DFT results

| Compound | Symmetry | Theory | Result |
|---|---|---|---|
| NbP | Fm-3m | WC | DOS within ~0.2 eV of EF 0.755 states/eV per atom |
| MoNSiW | Pmm2 | DFT-PBE | lowest ω_opt(Γ) (< 0 if imaginary) 128.8 cm^-1 |